CsCl-type ScAg / PET-OMAD-S (machine-learned potential) / Hill shear modulus: 32.17 GPa / Young's modulus (Voigt–Reuss–Hill average): 85.75 GPa / stiffness matrix element C11: 107.4 GPa / stiffness matrix element C12: 74.55 GPa / stiffness matrix element C44: 50.31 GPa / ν_VRH: 0.333
monoclinic SnSi4 (space group No. 8), +1% biaxial strain in the (010) plane, other dimensions held / GFN1-xTB (tight binding) / strain energy: 2.817 meV atom⁻¹ / mean biaxial stress (tension positive): 1.863 GPa
tetragonal MnCo6Pt (space group No. 123), +1% uniaxial strain along [110] / DFT-PBEsol (remark: doubtful) / volume per atom: 11.0 Å³/atom
monoclinic LaYTa2O8 (space group No. 3) / DFT (LDA) / enthalpy of formation: -3.64 eV per atom
H12CuSnN2O6 (space group P-1) / PBEsol+D3 / hole conductivity effective mass (directional harmonic mean): 2.744 mₑ / largest local spin magnetic moment μ_spin: 0.578 Bohr magnetons
orthorhombic Pb3CdSn2Te6 (space group No. 38), -3% biaxial strain in the (100) plane / MACE-MPA-0 (machine-learned potential) / volume per atom: 31.9 Å³/atom
cubic KSrHfBiO6 (space group No. 216), +1.5% biaxial strain in the (001) plane / DFT-PBEsol (remark: doubtful) / me*: 0.36 mₑ
PbAl2Te4 (space group I422) / rev-vdW-DF2 / volume per atom: 33.3 Å³/atom
tetragonal Mn3CoCu2Al6 (space group No. 123) / DFT (LDA) (remark: doubtful: it includes the strain energy of another functional's geometry) / enthalpy of formation: -0.28 eV per atom
Co2AgAl3 (space group Cm), at 4.5 GPa / DFT-PBE / largest Ag–ligand distance in the first coordination shell: 3.038 angstrom / ΔV/V0: -3.166 %
TiGeSi4N8 (space group I-4) / PET-OMat-S (machine-learned potential) / stiffness matrix element C44: 152.3 GPa / ν_VRH: 0.279 / polycrystalline longitudinal elastic wave velocity vl: 9.781 km s⁻¹ / transverse elastic wave velocity in the polycrystal: 5.412 km s⁻¹ / Debye temperature ΘD from the average sound velocity: 817.8 K
orthorhombic Sr2TiPbO6 (space group No. 38) / MS2 / volume per atom: 13.9 Å³/atom